First-principles data

r2SCAN gives a neutral vacancy on the scandium sublattice (site 2 of 2) in Sc2GaAlO6 (R3) (cell size N_atoms = 40) an average outward relaxation of the first-neighbor shell around the defect of 0.149 Å and a maximum host-atom displacement of 0.202 Å.